Crystal, Symmetry, Functional, Remark, Result
CuGaTeS, #9, r2SCAN + SOC, "The undoped crystal's own electrons and holes change the coefficient by 10 μV/K or more up to 10¹⁸ per cm³ at 900 K, and the second set's often at heavier doping and lower temperature too. Those values hang on the gap, and on giving electrons and holes the same relaxation time. r2SCAN usually makes a gap too narrow. HSE06 gives these bands a gap of 1.55 eV", intrinsic carrier density at 600 K 2.5e+15 per cm³; intrinsic carrier density at 900 K 1.2e+17 per cm³
SrIn, #43, r2SCAN + SOC, "The undoped crystal's own electrons and holes change the coefficient by 10 μV/K or more up to 10²⁰ per cm³ at 300 K, up to 10²¹ at 600 K and up to 10²¹ at 900 K, and the second set's often at heavier doping and lower temperature too. Those values, of which some even have their sign reversed, hang on the overlap, and on giving electrons and holes the same relaxation time. r2SCAN can close a real gap. HSE06 gives these bands no gap", intrinsic carrier density at room temperature 1.5e+20 per cm³; intrinsic carrier density at 600 K 2.4e+20 per cm³; intrinsic carrier density at 900 K 3.7e+20 per cm³
ordered CdTe0.2Se0.8, #156, HSE06 + SOC, -, intrinsic carrier density at room temperature 3.4e+13 per cm³; intrinsic carrier density at 600 K 2.6e+16 per cm³; intrinsic carrier density at 900 K 3.1e+17 per cm³
BaCaMgP2, #36, r2SCAN + SOC, "The undoped crystal's own electrons and holes change the coefficient by 10 μV/K or more up to 10¹⁸ per cm³ at 900 K, and the second set's often at heavier doping and lower temperature too. Those values hang on the gap, and on giving electrons and holes the same relaxation time. r2SCAN usually makes a gap too narrow. HSE06 gives these bands a gap of 1.38 eV", intrinsic carrier density at 600 K 1.2e+15 per cm³; intrinsic carrier density at 900 K 8e+16 per cm³
chalcopyrite In0.5Ga0.5P, -, r2SCAN + SOC, -, intrinsic carrier density at 900 K 1.6e+15 per cm³
NbS4, #15, r2SCAN + SOC, "The undoped crystal's own electrons and holes change the coefficient by 10 μV/K or more up to 10¹⁸ per cm³ at 900 K, and the second set's often at heavier doping and lower temperature too. Those values hang on the gap, and on giving electrons and holes the same relaxation time. r2SCAN usually makes a gap too narrow", intrinsic carrier density at 600 K 6.2e+15 per cm³; intrinsic carrier density at 900 K 4.4e+17 per cm³
CaZn2N2, #164, r2SCAN + SOC, -, intrinsic carrier density at 600 K 4.5e+14 per cm³; intrinsic carrier density at 900 K 3.5e+16 per cm³
CuP10, #2, r2SCAN + SOC, "The undoped crystal's own electrons and holes change the coefficient by 10 μV/K or more up to 10¹⁸ per cm³ at 900 K, and the second set's often at heavier doping and lower temperature too. Those values hang on the gap, and on giving electrons and holes the same relaxation time. r2SCAN usually makes a gap too narrow. HSE06 gives these bands a gap of 1.67 eV", intrinsic carrier density at 600 K 3.4e+15 per cm³; intrinsic carrier density at 900 K 2.6e+17 per cm³
In2SeS2, P-3m1, HSE06 + SOC, -, intrinsic carrier density at 600 K 8.3e+15 per cm³; intrinsic carrier density at 900 K 4.2e+17 per cm³
SiSe, #36, HSE06 + SOC, -, intrinsic carrier density at 600 K 3.5e+15 per cm³; intrinsic carrier density at 900 K 1.7e+17 per cm³
AuInS, #14, r2SCAN + SOC, "The undoped crystal's own electrons and holes change the coefficient by 10 μV/K or more up to 10¹⁸ per cm³ at 900 K, and the second set's often at heavier doping and lower temperature too. Those values hang on the gap, and on giving electrons and holes the same relaxation time. r2SCAN usually makes a gap too narrow. HSE06 gives these bands a gap of 1.37 eV", intrinsic carrier density at 600 K 1.8e+15 per cm³; intrinsic carrier density at 900 K 1.6e+17 per cm³
CdIn2GeAs4, I-42m, r2SCAN + SOC, "The undoped crystal's own electrons and holes change the coefficient by 10 μV/K or more up to 10¹⁸ per cm³ at 300 K, up to 10¹⁹ at 600 K and up to 10¹⁹ at 900 K, and the second set's often at heavier doping and lower temperature too. Those values, of which some even have their sign reversed, hang on the gap, and on giving electrons and holes the same relaxation time. r2SCAN usually makes a gap too narrow. HSE06 gives these bands a gap of 0.44 eV", intrinsic carrier density at room temperature 8.1e+16 per cm³; intrinsic carrier density at 600 K 7.9e+17 per cm³; intrinsic carrier density at 900 K 2.7e+18 per cm³
Ag2CuSbS4, #121, HSE06 + SOC, -, intrinsic carrier density at 600 K 3.3e+16 per cm³; intrinsic carrier density at 900 K 7.6e+17 per cm³
Y3GaC, Pm-3m, r2SCAN + SOC, "The undoped crystal's own electrons and holes change the coefficient by 10 μV/K or more up to 10²⁰ per cm³ at 300 K, up to 10²⁰ at 600 K and up to 10²¹ at 900 K, and the second set's often at heavier doping and lower temperature too. Those values, of which some even have their sign reversed, hang on the overlap, and on giving electrons and holes the same relaxation time. r2SCAN can close a real gap. HSE06 gives these bands no gap", intrinsic carrier density at room temperature 6.4e+19 per cm³; intrinsic carrier density at 600 K 1.3e+20 per cm³; intrinsic carrier density at 900 K 2.5e+20 per cm³
half-Heusler HfRhBi, -, r2SCAN + SOC, "The undoped crystal's own electrons and holes change the coefficient by 10 μV/K or more up to 10¹⁸ per cm³ at 600 K and up to 10¹⁹ at 900 K, and the second set's often at heavier doping and lower temperature too. Those values hang on the gap, and on giving electrons and holes the same relaxation time. HSE06 gives these bands a gap of 0.76 eV", intrinsic carrier density at room temperature 2.4e+14 per cm³; intrinsic carrier density at 600 K 1.5e+17 per cm³; intrinsic carrier density at 900 K 1.9e+18 per cm³
Na2ZnGe, #63, HSE06 + SOC, -, intrinsic carrier density at room temperature 2.4e+19 per cm³; intrinsic carrier density at 600 K 4.5e+19 per cm³; intrinsic carrier density at 900 K 7.7e+19 per cm³
K5AuP2, P63/mmc, HSE06 + SOC, -, intrinsic carrier density at 900 K 1e+17 per cm³
In2SiTe, #122, HSE06 + SOC, -, intrinsic carrier density at 600 K 4.4e+14 per cm³; intrinsic carrier density at 900 K 2.8e+16 per cm³
CuAuAl2O4, P-6m2, r2SCAN + SOC, "The undoped crystal's own electrons and holes change the coefficient by 10 μV/K or more up to 10¹⁸ per cm³ at 900 K, and the second set's often at heavier doping and lower temperature too. Those values hang on the gap, and on giving electrons and holes the same relaxation time. r2SCAN usually makes a gap too narrow. HSE06 gives these bands a gap of 2.11 eV", intrinsic carrier density at 900 K 8.3e+16 per cm³
Ti3Pd4Sb4, #121, r2SCAN + SOC, "The undoped crystal's own electrons and holes change the coefficient by 10 μV/K or more up to 10¹⁸ per cm³ at 600 K and up to 10¹⁹ at 900 K, and the second set's often at heavier doping and lower temperature too. Those values hang on the gap, and on giving electrons and holes the same relaxation time", intrinsic carrier density at 600 K 3.6e+17 per cm³; intrinsic carrier density at 900 K 8.3e+18 per cm³
sulvanite-type Cu3TaSe4, -, r2SCAN + SOC, -, intrinsic carrier density at 900 K 6.7e+15 per cm³
CaB2C2, #140, HSE06 + SOC, -, intrinsic carrier density at 600 K 7.9e+15 per cm³; intrinsic carrier density at 900 K 3.7e+17 per cm³
ordered W0.5Mo0.5Se2, #187, HSE06 + SOC, -, intrinsic carrier density at 600 K 4.7e+14 per cm³; intrinsic carrier density at 900 K 6.2e+16 per cm³
BiInSe2, #12, HSE06 + SOC, -, intrinsic carrier density at room temperature 6.2e+19 per cm³; intrinsic carrier density at 600 K 7.4e+19 per cm³; intrinsic carrier density at 900 K 9.2e+19 per cm³
half-Heusler ScNiBi, F-43m, HSE06 + SOC, -, intrinsic carrier density at room temperature 1e+18 per cm³; intrinsic carrier density at 600 K 1.5e+19 per cm³; intrinsic carrier density at 900 K 4.8e+19 per cm³
K5CuSb2, #166, HSE06 + SOC, -, intrinsic carrier density at 900 K 1.3e+16 per cm³
2H-CuGaO2, P63/mmc, r2SCAN + SOC, "The undoped crystal's own electrons and holes change the coefficient by 10 μV/K or more up to 10¹⁸ per cm³ at 900 K, and the second set's often at heavier doping and lower temperature too. Those values hang on the gap, and on giving electrons and holes the same relaxation time. r2SCAN usually makes a gap too narrow. HSE06 gives these bands a gap of 2.44 eV", intrinsic carrier density at 900 K 1.1e+17 per cm³
As2Te2Se, R-3m, HSE06 + SOC, -, intrinsic carrier density at 600 K 7.1e+16 per cm³; intrinsic carrier density at 900 K 1.4e+18 per cm³
Nb2Co2GaSb, #122, HSE06 + SOC, -, intrinsic carrier density at 600 K 9e+14 per cm³; intrinsic carrier density at 900 K 1.2e+17 per cm³
BaYSe2F, #123, r2SCAN + SOC, -, intrinsic carrier density at 900 K 2.1e+14 per cm³
CuBe2, Fd-3m, r2SCAN + SOC, "The undoped crystal's own electrons and holes change the coefficient by 10 μV/K or more up to 10²¹ per cm³ at 300 K, up to 10²¹ at 600 K and up to 10²¹ at 900 K, and the second set's often at heavier doping and lower temperature too. Those values, of which some even have their sign reversed, hang on the overlap, and on giving electrons and holes the same relaxation time. r2SCAN can close a real gap", intrinsic carrier density at room temperature 5e+21 per cm³; intrinsic carrier density at 600 K 5e+21 per cm³; intrinsic carrier density at 900 K 5.1e+21 per cm³
YMgCuP2, #156, r2SCAN + SOC, "The undoped crystal's own electrons and holes change the coefficient by 10 μV/K or more up to 10¹⁹ per cm³ at 600 K and up to 10¹⁹ at 900 K, and the second set's often at heavier doping and lower temperature too. Those values hang on the gap, and on giving electrons and holes the same relaxation time. r2SCAN usually makes a gap too narrow. HSE06 gives these bands a gap of 0.77 eV", intrinsic carrier density at room temperature 1.2e+16 per cm³; intrinsic carrier density at 600 K 1.6e+18 per cm³; intrinsic carrier density at 900 K 1.1e+19 per cm³